Calculated properties

PBEsol on r²SCAN geometries gives interstitial In in amorphous SiBCN containing 8% H (charge state +1, averaged over cells) (remark: not checked against measurements; the glass is a bond-switching model; the guest binds to a flaw of the glass in some cells) an effective migration barrier over 10 Å, measured from the lowest site of 1.54 eV.

HSE06 gives an Al self-interstitial (Al<sub>i</sub>) in alpha-Al<sub>2</sub>O<sub>3</sub> (charge 0, spin 1/2, about C3 symmetry, nucleus: O with 4 Al at 1.81 to 2.02 Å, 1.81 Å from the atom with the most spin, mean of 3 alike) (remark: the state is in doubt) a Fermi contact hyperfine coupling a<sub>iso</sub> of ¹⁷O of -79.8 MHz, a ¹⁷O anisotropic HFCC A<sub>aniso</sub> (A∥ = A<sub>iso</sub> + 2A_aniso) of -7.95 MHz, a spin density integrated over the atom's Voronoi cell of 0.060 electrons, a s contribution to the site's PAW-sphere spin magnetisation of 0.008 electrons and a p contribution to the site's PAW-sphere spin magnetisation of 0.034 electrons.